DFT results

According to BEEF-vdW, the (10-10) surface of Y3AuAl3Ge2 (P-62m) (18.1 Å film) has a mean density of states in a window of roughly ±0.2 eV centred on E$_F$ of 0.468 states/eV per atom.
At the LDA level, the (100) surface of In2Te (Cmcm) (6.5 Å film) shows a mean density of states in a window of roughly ±0.2 eV centred on E$_F$ of 0.370 states/eV per atom.
According to r²SCAN, a (0001) slab of trigonal Fe2 Ni7 (#162) (12.0 Å film) has a mean density of states in a window of roughly ±0.2 eV centred on E$_F$ of 0.857 states/eV per atom, a spin polarisation near the Fermi level of -67.21 % and a highest spin magnetic moment among all atomic sites of 3.027 μB.
At the r²SCAN level, monoclinic Co1 Ni3 Pt2 (#8) shows a mean density of states in a window of roughly ±0.2 eV centred on E$_F$ of 0.784 states/eV per atom, a spin polarisation near the Fermi level of -63.09 % and a highest spin magnetic moment among all atomic sites of 2.084 μB.